Calculated properties

According to PBE, β-GaAlO3 (space group C2/m) has a mass density of 4.71 g/cc, a formation energy with respect to competing phases of -4 meV atom⁻¹ and a cohesive energy Ec of 5.49 eV/atom.
At the PBE level, K3NaLi2(BO3)2 (space group C2) shows a net magnetization of 0.00 Bohr magnetons per atom.
At the r²SCAN level, CsPdF3 (space group #194) shows a theoretical minimum direct band gap of 2.20 eV.
At the PBE level, Gd2Pd4InSn (space group #123) shows a K0 of 102 GPa.
At the r²SCAN level, B2 AuZn shows a formation energy from the elements of -0.22 eV/atom. In experiments on it, the formation enthalpy is -46.1 kJ/mol (298 K).
At the PBE level, CeBC8 (space group #12) shows a formation energy from the elements of -0.08 eV/atom.
At the r²SCAN level, Zn4Fe4N7 (space group #216) shows a maximum magnetic moment on an individual atom of 3.15 Bohr magnetons, a μ_0M_s of 0.00 T, a modulus of the electron spin polarization P(EF) of 0.0 % and an energy of the lowest non-ferromagnetic order relative to the ferromagnetic state of -265 meV per magnetic atom.
At the HSEsol level, La2SnTe3 (space group #49) shows a V/N of 30.4 Å^3/atom.
According to r²SCAN, CsK4AuSn4 (space group I-4) has a net magnetization of 0.00 Bohr magnetons per atom.
According to G0W0 with the Bethe-Salpeter equation (from r2SCAN), LiAl2NbO6 (space group #146) has a theoretical Eg^opt (G0W0+BSE) of 4.93 eV, a lowest zero-momentum exciton energy EX (G0W0/BSE) of 4.99 eV and a theoretical binding energy of the exciton associated with the optical gap of 1.15 eV.
According to r²SCAN, BaLaFe2O6 (space group #148) has a V/N of 12.1 Å^3/atom.
According to r2SCAN+rVV10, Cs3FeSe3 (space group #2) has a V/N of 37.0 Å^3/atom.
According to an optimally tuned hybrid (PBE-based, with a spin-orbit correction), beta-NaFeO2-type CdGeN2 has an offset of the lowest direct gap above the band gap, calculated with the optimally tuned hybrid of 0.00 eV.
At the r2SCAN+rVV10 level, K2UCl6 (space group I4/mmm) shows a V/N of 32.0 Å^3/atom.
At the r2SCAN+rVV10 level, KC6F (space group #187) shows a theoretical Eg of 0.17 eV.
According to r²SCAN, BaRuO3 (space group P63/mmc) has a current spin polarization along the optimal direction of 0.0 %, a maximal altermagnetic spin-splitting energy of 0.00 eV, an average altermagnetic spin splitting of 0.000 eV and a stabilization energy of the best altermagnetic state over the best non-altermagnetic state of -98.5 meV per magnetic atom.
At the PBE level, Tm3Pt (space group #221) shows a formation energy from the elements of -0.41 eV/atom.
At the vdW-DF-cx level, LiPb2TcO5 (space group #107) shows a V/N of 15.4 Å^3/atom.
According to r2SCAN+rVV10, Cs2LiTlCl6 (space group #225) has a formation energy from the elements of -1.82 eV/atom.
According to HSE06, RbIrO2 (space group #166) has a theoretical Eg of 3.29 eV.
At the r2SCAN+U level, CsV2O5 (space group #40) shows a net magnetization of 0.00 Bohr magnetons per atom.
According to HSEsol, Cs2MgBr2Cl2 (space group Pnma) has a net magnetization of 0.00 Bohr magnetons per atom.
According to HSE06, Th2SiO6 (space group #15) has a theoretical Eg of 6.08 eV.
According to r²SCAN, Cs7PdP2 (space group #63) has a mass density of 2.51 g/cc and a cohesive energy Ec of 1.85 eV/atom.
At the r2SCAN+U level, CsMn2F6 (space group Imma) shows a mass density of 3.97 g/cc and a formation energy with respect to competing phases of 0 meV atom⁻¹.
At the PBE level, Pr3Ni4Ge4 (space group #71) shows a formation energy from the elements of -0.69 eV/atom.
At the r²SCAN level, BaPb(CO3)2 (space group #31) shows a mass density of 5.37 g/cc, a formation energy with respect to competing phases of 3 meV atom⁻¹ and a cohesive energy Ec of 5.68 eV/atom.
At the r2SCAN+rVV10 level, LuAl3Se6 (space group #177) shows a V/N of 34.5 Å^3/atom.
According to HSE06, ZnMnSe2 (space group #160) has a theoretical Eg of 2.42 eV.
According to r2SCAN+D4, GeAsS (space group #164) has a formation energy from the elements of -0.15 eV/atom.
At the r²SCAN level, Ca2PdCuAs2 (space group #187) (ISPIN = 1) shows a formation energy from the elements of -0.98 eV/atom.
At the r2SCAN+D4 level, PH3 (space group Pnma) shows a net magnetization of 0.00 Bohr magnetons per atom.